First-principles data

Crystal	Symmetry	Method	Calculated E<sub>gap</sub> [eV]
triclinic MoSi<sub>7</sub>Se<sub>8</sub>S<sub>7</sub>F	P1	r2SCAN+rVV10	1.7
tetragonal PbSn<sub>3</sub>O<sub>8</sub>	P-42<sub>1</sub>m	r2SCAN meta-GGA	0.8
orthorhombic In<sub>2</sub>AlN<sub>3</sub>	Cmc2<sub>1</sub>	r2SCAN+rVV10	1.4
tetragonal Zr<sub>3</sub>Ru<sub>12</sub>AlC<sub>4</sub>	P4/mmm	HSE06 hybrid DFT	0.0
monoclinic Nb<sub>5</sub>Rh<sub>6</sub>Sb<sub>6</sub>	Cm	r2SCAN meta-GGA	0.0
monoclinic Sr<sub>2</sub>Pt(OH)<sub>2</sub>S<sub>2</sub>	P2<sub>1</sub>/c	HSE06 hybrid DFT	2.5
monoclinic LiCd<sub>3</sub>InS<sub>5</sub>	Pm	HSE06+D3	2.1
tetragonal Mg<sub>5</sub>PdCd<sub>4</sub>Si<sub>10</sub>P<sub>20</sub>	I-4	G0W0 with spin-orbit coupling	1.0